DFT results

Task: estimate the LDA result for a sheet of V2MoO8 (+1% uniaxial strain along a shortest lattice vector) (remark: doubtful).
Answer: valence band maximum below the vacuum level 8.69 eV